First-principles data

[r²SCAN+rVV10] Ti3Rh2Pt2 in C2/m: density of states within about 0.4 eV of the Fermi level = 0.742 states/eV per atom
[r2SCAN] Co4ZnGa3 in P4/mmm: lowest optical phonon at the zone centre (negative if imaginary) = 104.4 cm⁻¹
[r2SCAN] TlHfS2F in P2_1/m, neutral v_S defect (2-fold site), 30 atoms per supercell, pure elements as reference: formation energy = 4.2 eV
[HSE06] SrO2 in C2/c, (010) surface plane, film 5.7 angstroms in thickness: ionization energy = 3.5 eV
[PBEsol] RuAg6Pd2 in Immm: formation energy = 0.2 eV per atom
[LDA] PtCo2NiGe4 in Pm (remark: doubtful: it includes the strain energy of another functional's geometry): energy of mixing from PtNi3Ge4 and PtCo3Ge4 in the Pm structure = -2.082 meV/atom
[r²SCAN+rVV10] Co3Ga in I4/mmm: volume = 11 Å³ per atom
[PBEsol] PtPd12In3 in P4/mmm, neutral v_Pd defect (site 5 of 5), 32 atoms per supercell: density of states within about 0.4 eV of the Fermi level = 0.922 states/eV per atom
[r²SCAN0] Y3NiAlS7 in P6_3: calculated widest gap near the Fermi level = 3.908 eV, calculated gap between filled and empty levels = 3.908 eV, largest spin moment on one atom = 1.569 μB
[r2SCAN] Cd5Hg3Se4Te4 in Pm, Cl_Te defect (site 1 of 4), sublattice concentration 1/8 (remark: doubtful): substitution energy = -0.1 eV
[PBEsol] TiV5W2 in I4/mmm, Ta_Ti defect, sublattice concentration 1/4: substitution energy = 0.0 eV
[PBEsol] WSTe, neutral v_Te defect in a sheet, 48 atoms per supercell, pure elements as reference: formation energy = 1.6 eV
[r2SCAN] Rb2MnI6 in Fm-3m, (111) surface, 6.4 Å film: surface energy = 0.1 J/m²
[PBEsol] Rb2NaYCl6 in Fm-3m: longitudinal speed of sound in a polycrystal = 3.563 km/s, transverse speed of sound in a polycrystal = 1.957 km/s, elastic Debye temperature = 210.3 K
[TASK] CaTaN2 in R-3m: calculated band gap = 0.0 eV
[PBEsol] Fr4Zn2Cd2Sb3As in Imm2: formation energy = -0.3 eV per atom
[optB88-vdW] HfZr2Ga2 in P4/mbm, (101) surface plane, film 11.5 angstroms in thickness: work function = 3.9 eV
[HSE06] Ba5Ta4O15 in P-3m1, Ir substituting for Ta (3-fold site), 1 in 4 (remark: doubtful: differences from other cells or methods may come from unequal k-meshes, smearings or other settings): largest spin moment on one atom = 0.907 μB
[r²SCAN+D3(BJ)] SbVS4 in P2/m: formation energy = -0.6 eV per atom
[PBEsol+DMFT] MnBiSe2Br in Pnma, (001) surface plane, film 12.7 angstroms in thickness (remark: not the ground state): largest lasting moment of a d shell in the paramagnet = 4.840 μB, largest instantaneous moment of a d shell = 4.857 μB
[SCAN] PbO2 in Pnma: density of states within about 0.4 eV of the Fermi level = 0.544 states/eV per atom
[rev-vdW-DF2] Pt2Cu13 in P-1, (010) surface plane, film 10.7 angstroms in thickness: work function = 4.9 eV
[r2SCAN] ScNbO4 in C2/c, (010) surface plane, film 5.2 angstroms in thickness (remark: doubtful: the cells may differ in a second way, such as a distortion that only some of them made, so their differences needn't come from the stated change): ionization energy = 6.9 eV
[PBEsol+DMFT] Co5Ag3 in P3m1, Au_Ag defect (site 2 of 3), 16.7% Au substitution: largest lasting moment of a d shell in the paramagnet = 1.641 μB, largest instantaneous moment of a d shell = 1.882 μB